Calculated properties

Formula, Space group, Functional, Result
Ba8PdAu2, C2/m, DFT-r2SCAN, electric field gradient V_zz at Au -6.79 ×10²¹ V/m²; electric field gradient asymmetry η at the gold nucleus 0.19
Au2Cs2GeS4, "Fddd, #70", r2SCAN+rVV10, electric field gradient V_zz at Au -52.6 ×10²¹ V/m²; electric field gradient asymmetry η at the gold nucleus 0.39
IrPdZr2, "Amm2, #38", DFT-r2SCAN, electric field gradient V_zz at Ir 19.0 ×10²¹ V/m²; electric field gradient asymmetry η at the iridium nucleus 0.55; magnitude of the Ir quadrupole coupling constant 374 MHz; max. NQR freq. (Ir) 196 MHz
Al4IrY, "Cmcm, #63", DFT-r2SCAN, electric field gradient V_zz at Ir 11.8 ×10²¹ V/m²; electric field gradient asymmetry η at the iridium nucleus 0.45; magnitude of the Ir quadrupole coupling constant 233 MHz; max. NQR freq. (Ir) 120 MHz
Al2AuY2, "P4/mbm, #127", DFT-r2SCAN, electric field gradient V_zz at Au 3.29 ×10²¹ V/m²; electric field gradient asymmetry η at the gold nucleus 0.00; magnitude of the Au quadrupole coupling constant 43.5 MHz; max. NQR freq. (Au) 21.7 MHz
KSbO3-type Ir3La3O11, -, DFT-r2SCAN, electric field gradient V_zz at Ir -20.7 ×10²¹ V/m²; electric field gradient asymmetry η at the iridium nucleus 0.63; magnitude of the Ir quadrupole coupling constant 408 MHz; max. NQR freq. (Ir) 217 MHz
SrRuIrP2, I-4m2, DFT-r2SCAN, electric field gradient V_zz at Ru 1.71 ×10²¹ V/m²
K2Y2UTe6, C2/m, r2SCAN+rVV10, electric field gradient V_zz at K -0.81 ×10²¹ V/m²; electric field gradient asymmetry η at the potassium nucleus 0.06; electric field gradient V_zz at Y 0.21 ×10²¹ V/m²; electric field gradient asymmetry η at the yttrium nucleus 0.33
AuHf4N2Zn, "P-6m2, #187", DFT-r2SCAN, electric field gradient V_zz at Au -57.5 ×10²¹ V/m²; electric field gradient asymmetry η at the gold nucleus 0.00; magnitude of the Au quadrupole coupling constant 760 MHz; max. NQR freq. (Au) 380 MHz
InPt2Zr, "P63/mmc, #194", DFT-r2SCAN, electric field gradient V_zz at Pt -13.8 ×10²¹ V/m²; electric field gradient asymmetry η at the platinum nucleus 0.00
AsHg2O7V, "Cm, #8", DFT-r2SCAN, electric field gradient V_zz at Hg 17.4 ×10²¹ V/m²; electric field gradient asymmetry η at the mercury nucleus 0.39; magnitude of the Hg quadrupole coupling constant 163 MHz; max. NQR freq. (Hg) 83.5 MHz
W2IrPt, Pmm2, DFT-r2SCAN, electric field gradient V_zz at Ir -3.29 ×10²¹ V/m²; electric field gradient asymmetry η at the iridium nucleus 0.03; magnitude of the Ir quadrupole coupling constant 64.9 MHz; max. NQR freq. (Ir) 32.4 MHz; electric field gradient V_zz at Pt 18.6 ×10²¹ V/m²; electric field gradient asymmetry η at the platinum nucleus 0.16